Simulation summary

When SrCeSi4 (space group I-4m2) is calculated with r²SCAN, the crystallographic density Dx is 4.32 g/cm3, the formation energy ΔEcp relative to the most competing phases is 6 meV atom⁻¹, the crystal binding energy relative to isolated atoms is 4.62 eV per atom and the DOS at EF is 0.35 per eV per atom. We ran DFT-LDA on SrIr₂Sn₂ (space group P4/nmm) and found that its crystallographic density Dx is 11.06 g/cm3, its formation energy ΔEcp relative to the most competing phases is 15 meV atom⁻¹ and its DOS at EF is 0.49 per eV per atom.